Computed values

Task: estimate the rSCAN result for IrRuNi2Cu4Al8 (Immm) (remark: doubtful: it includes the strain energy of another functional's geometry).
Answer: mixing energy relative to RuNiCu2Al4 and IrNiCu2Al4 in the Cmmm structure 0.547 meV per atom